Computed values

formula  space group  functional  result
CaYPdAu  #216  r2SCAN meta-GGA  imaginary part of the interband dielectric function at 3 eV 5.8; imaginary part of the interband dielectric function at 5 eV 6.0
Ba2PdCu3Sb4  #115  r2SCAN meta-GGA  imaginary part of the interband dielectric function at 3 eV 13; imaginary part of the interband dielectric function at 5 eV 7.3
Y2InSi2  Pbam  r2SCAN meta-GGA  imaginary part of the interband dielectric function at 3 eV 17; imaginary part of the interband dielectric function at 5 eV 7.9
YMg2Al9  #166  r2SCAN meta-GGA  imaginary part of the interband dielectric function at 3 eV 14; imaginary part of the interband dielectric function at 5 eV 3.1
Sr3AuAl3Ge2  #189  r2SCAN meta-GGA  imaginary part of the interband dielectric function at 0.5 eV 6.5; imaginary part of the interband dielectric function at 0.75 eV 12; imaginary part of the interband dielectric function at 1 eV 19; imaginary part of the interband dielectric function at 1.25 eV 34; imaginary part of the interband dielectric function at 1.5 eV 36; imaginary part of the interband dielectric function at 2 eV 28
CaCoB4  #55  r2SCAN meta-GGA  imaginary part of the interband dielectric function at 0.5 eV 14; imaginary part of the interband dielectric function at 0.75 eV 15; imaginary part of the interband dielectric function at 1 eV 15; imaginary part of the interband dielectric function at 1.25 eV 12; imaginary part of the interband dielectric function at 1.5 eV 14; imaginary part of the interband dielectric function at 2 eV 16
Ca5AgAu2  #140  r2SCAN meta-GGA  imaginary part of the interband dielectric function at 3 eV 1.8; imaginary part of the interband dielectric function at 5 eV 3.6
La2Pd3Cu2  Cmcm  r2SCAN meta-GGA  imaginary part of the interband dielectric function at 3 eV 14; imaginary part of the interband dielectric function at 5 eV 7.4
TiP-type HfAs  P63/mmc  r2SCAN meta-GGA  imaginary part of the interband dielectric function at 3 eV 9.0; imaginary part of the interband dielectric function at 5 eV 11
NiPtCuIn  #216  r2SCAN meta-GGA  imaginary part of the interband dielectric function at 0.5 eV 30; imaginary part of the interband dielectric function at 0.75 eV 15; imaginary part of the interband dielectric function at 1 eV 18; imaginary part of the interband dielectric function at 1.25 eV 18; imaginary part of the interband dielectric function at 1.5 eV 14; imaginary part of the interband dielectric function at 2 eV 17
Mg7Ga5  C2/m  r2SCAN meta-GGA  imaginary part of the interband dielectric function at 0.5 eV 202; imaginary part of the interband dielectric function at 0.75 eV 126; imaginary part of the interband dielectric function at 1 eV 93; imaginary part of the interband dielectric function at 1.25 eV 55; imaginary part of the interband dielectric function at 1.5 eV 41; imaginary part of the interband dielectric function at 2 eV 19
ZrRh2Zn  #225  r2SCAN meta-GGA  imaginary part of the interband dielectric function at 0.5 eV 50; imaginary part of the interband dielectric function at 0.75 eV 54; imaginary part of the interband dielectric function at 1 eV 51; imaginary part of the interband dielectric function at 1.25 eV 41; imaginary part of the interband dielectric function at 1.5 eV 31; imaginary part of the interband dielectric function at 2 eV 12
VCo  Pm-3m  r2SCAN meta-GGA  imaginary part of the interband dielectric function at 3 eV 35; imaginary part of the interband dielectric function at 5 eV 8.7
Ag2V3TeS6  Amm2  r2SCAN meta-GGA  imaginary part of the interband dielectric function at 0.5 eV 9.4; imaginary part of the interband dielectric function at 0.75 eV 3.4; imaginary part of the interband dielectric function at 1 eV 3.5; imaginary part of the interband dielectric function at 1.25 eV 8.5; imaginary part of the interband dielectric function at 1.5 eV 11; imaginary part of the interband dielectric function at 2 eV 15
NbRuRhPd  #47  r2SCAN meta-GGA  imaginary part of the interband dielectric function at 3 eV 31; imaginary part of the interband dielectric function at 5 eV 7.9
ScNi4Al3  R-3m  r2SCAN meta-GGA  imaginary part of the interband dielectric function at 0.5 eV 40; imaginary part of the interband dielectric function at 0.75 eV 22; imaginary part of the interband dielectric function at 1 eV 18; imaginary part of the interband dielectric function at 1.25 eV 16; imaginary part of the interband dielectric function at 1.5 eV 16; imaginary part of the interband dielectric function at 2 eV 13